[DFT (r2SCAN)] C40 NbSi2, temperature: 300 K (remark: metallic, and in good metals electrons carry most of the heat; the lattice part leaves out scattering by electrons, so may be too high): Wiedemann–Franz electronic thermal conductivity at room temperature = 24 W/(m·K), κ_L = 24 W/(m·K), isotopically pure lattice thermal conductivity = 24 W/(m·K), κ_lat (grain size 100 nm) = 13 W/(m·K), lattice thermal diffusivity (D_lat) = 9.7 mm²/s, constant-volume volumetric heat capacity ρc_v = 2.46 MJ/(m³ K), specific-heat-weighted anharmonic phonon linewidth in percent of frequency = 0.26; vs lab value: thermal conductivity 16.6 W/(m K) (293 K)